Task: estimate the PBE+D3(BJ) result for Sr2AlIn3S8 (No. 6).
Answer: m_e* 0.31 m₀

Task: estimate the WC result for TaNb3O10 (No. 1).
Answer: m_e* 1.32 m₀

Q: What does PW91 give for Tl2AlInSe4 (No. 121)?
A: The m_e* is 0.34 m₀.

Q: What does rev-vdW-DF2 give for a nanosheet of 2H-tungsten disulphide (number of layers: 2)?
A: The m_e* is 0.61 m₀.

Task: estimate the r²SCAN+D4 result for Bi3SbS2Te4 (Cm).
Answer: m_e* 0.14 m₀

Q: What does GGA-PBEsol give for LiNbO3 (LN) (No. 12) (remark: doubtful)?
A: The m_e* is 1.40 m₀.

Q: What does TASK give for Ti4Ni3PtSi4 (No. 215)?
A: The m_e* is 0.89 m₀.

Q: What does GGA-PBEsol give for KNaY4Cu2S8 (Amm2)?
A: The m_e* is 0.74 m₀.

Task: estimate the RPBE result for Rb2Pt3S4 (No. 69) (remark: doubtful).
Answer: m_e* 1.05 m₀

Task: estimate the GGA-PBE result for SnSiC2 (P63mc).
Answer: m_e* 0.35 m₀

Task: estimate the GGA-PBEsol result for In3Al2P3As2 (No. 160).
Answer: m_e* 0.07 m₀

Q: What does r²SCAN+rVV10 give for a sheet of α-GeSe (Pnma) (1 layer)?
A: The m_e* is 0.19 m₀.

Q: What does DFT-LDA give for SnSi11 (C2) (remark: doubtful: it relaxed to a cell whose proportions differ from the given one's by over 8%)?
A: The m_e* is 0.35 m₀.

Q: What does optB88-vdW give for a nanosheet of Sn2SSe3 (No. 7) (number of layers: 2) (remark: doubtful)?
A: The m_e* is 0.32 m₀.

Q: What does rev-vdW-DF2 give for MoW3S12 (No. 75)?
A: The m_e* is 0.39 m₀.

Task: estimate the LDA (VWN) result for a nanosheet of WMoTe4 (No. 51) (number of layers: 2) (remark: doubtful).
Answer: m_e* 1.32 m₀